r2SCAN run on I3KRb2 (P-3m1) finished: lowest optical phonon at the zone centre (negative if imaginary) = 39.83 cm⁻¹
PBEsol run on Ru2PdAl3 (Cmmm) finished: lowest optical phonon at the zone centre (negative if imaginary) = 128.5 cm⁻¹, electron-phonon coupling constant λ = 0.102, electrons' mean free path at 300 K = 36.40 nm
PBEsol run on In2GaAlSe4 (C2), +4.5% biaxial strain in the (001) plane finished: lowest optical phonon at the zone centre (negative if imaginary) = 25.86 cm⁻¹, mean electronic relative permittivity = 9.800, long-wavelength refractive index (mean over directions) = 3.131
HSE06 run on Ag2CuIn (I4/mmm), fixed Pd2CuIn cell finished: lowest optical phonon at the zone centre (negative if imaginary) = 126.0 cm⁻¹
PBEsol run on Cu5Nb (Cmmm) finished: lowest optical phonon at the zone centre (negative if imaginary) = -46.32 cm⁻¹
r2SCAN run on Re4S4SeTe3 (R3m), +1% (0001) biaxial strain, out-of-plane dimension fixed finished: lowest optical phonon at the zone centre (negative if imaginary) = 92.76 cm⁻¹
rVV10 run on ZrTe2 (R-3m), at 4.5 GPa finished: lowest optical phonon at the zone centre (negative if imaginary) = 99.35 cm⁻¹
LDA run on AgCl6Cu (P312) finished: lowest optical phonon at the zone centre (negative if imaginary) = 86.82 cm⁻¹
r2SCAN run on BeCd2MgSe4 (Pm), fixed MgCd2BeS4 cell finished: lowest optical phonon at the zone centre (negative if imaginary) = -25.63 cm⁻¹, mean electronic relative permittivity = 5.703, long-wavelength refractive index (mean over directions) = 2.388
HSE06 run on Sr2Ni2GaGe (P4mm) finished: lowest optical phonon at the zone centre (negative if imaginary) = 17.75 cm⁻¹
r2SCAN run on In2Ni (Fm-3m), biaxial ε∥ = +2%, (001) plane finished: lowest optical phonon at the zone centre (negative if imaginary) = 125.2 cm⁻¹
r2SCAN run on GaTiZr4 (P4/mmm) finished: lowest optical phonon at the zone centre (negative if imaginary) = 69.16 cm⁻¹